DFT results

When Ga2SeTeS (Cc) is calculated with r2SCAN+D4, the me* is 0.19 mₑ. When the magnesium mercury selenide MgHg2Se3 (P63mc) is calculated with r2SCAN meta-GGA (remark: doubtful: the gap is so narrow that the bands may be inverted), the me* is 0.03 mₑ. When BaZrN2 (I-42d) is calculated with GGA-PBEsol, the me* is 0.40 mₑ. We ran GGA-PBEsol on the barium copper fluoride BaCuF4 (P4/mbm) and found that its me* is 2.43 mₑ. We ran r2SCAN meta-GGA on AlZnAsS (R3m) and found that its me* is 0.20 mₑ. When the lutetium niobium oxide Lu3NbO7 (Cmcm) is calculated with r2SCAN+D3(BJ)-ATM (remark: doubtful), the me* is 2.26 mₑ. When the lithium aluminum gallium iodide Li2AlGaI8 (C2) is calculated with r2SCAN meta-GGA, the me* is 1.15 mₑ. When the francium rubidium bismuth hydride Fr2RbBiH6 (Fm-3m) is calculated with N12, the me* is 0.49 mₑ. We ran r2SCAN+rVV10 on Zn4MgS2Se3 (R3m) and found that its me* is 0.16 mₑ. When HgCd6Se3Te4 (R3m) is calculated with HSEsol, the me* is 0.08 mₑ. We ran r2SCAN+rVV10 on the calcium titanium sulfide CaTi2S5 (C2) (remark: doubtful: the gap is so narrow that the bands may be inverted) and found that its me* is 1.41 mₑ. We ran GGA-PBEsol on NaIBr2 (P63/mmc) and found that its me* is 0.40 mₑ. When Lu2NSeF (C2/m) is calculated with r2SCAN meta-GGA (remark: doubtful), the me* is 0.46 mₑ. We ran GGA-PBEsol on the cesium thallium selenide CsTlSe (P4/nmm) (remark: doubtful) and found that its me* is 0.45 mₑ. We ran GGA-PBEsol on the thorium thallium fluoride ThTl2F6 (P-62m) and found that its me* is 0.58 mₑ. When Au2K6IBr3 (C2) is calculated with GGA-PBEsol, the me* is 0.88 mₑ. We ran r2SCAN meta-GGA on BiLaLi2Se3S (Pm) and found that its me* is 0.37 mₑ. We ran PBEsol+D3(BJ) on SrH2PbO2Cl2 (Cm) and found that its me* is 0.67 mₑ. We ran r2SCAN meta-GGA on Mg3Sb2O8 (R-3m) and found that its me* is 0.33 mₑ. We ran r2SCAN meta-GGA on CdCu2SiTe3Se (Cm) (remark: doubtful) and found that its me* is 0.10 mₑ. We ran SOGGA on Hg4Mg2SeS5 (Cm) and found that its me* is 0.07 mₑ. When the lithium lead tin chloride Li2PbSnCl6 (R3) is calculated with r2SCAN meta-GGA, the me* is 1.19 mₑ. When In7AlP8 (F-43m) is calculated with r2SCAN meta-GGA, the me* is 0.10 mₑ. We ran r2SCAN+D3(BJ)-ATM on La2Na2SeS3 (Cm) (remark: doubtful) and found that its me* is 0.66 mₑ. We ran SCAN+rVV10 on LiBiSSe (R3m) and found that its me* is 0.24 mₑ. We ran r2SCAN meta-GGA on the magnesium beryllium zinc oxide MgBeZn2O4 (I-42m) and found that its me* is 0.32 mₑ. We ran HSE06 hybrid DFT on ZnPb6S2Se5 (R3m) and found that its me* is 0.75 mₑ. When Ag2CdSiSe4 (I-42m) is calculated with r2SCAN meta-GGA, the me* is 0.12 mₑ. We ran DFT-LDA on Y4Te3Se3S (C2) and found that its me* is 0.37 mₑ. We ran PBEsol+D3 on Si3CN4 (Pm) and found that its me* is 0.50 mₑ. We ran WC on CaAl2Te4 (P4/nbm) (remark: doubtful) and found that its me* is 0.24 mₑ. When the rubidium lithium oxide RbLi5O6 (Imm2) is calculated with GGA-PBEsol (remark: doubtful), the me* is 1.02 mₑ.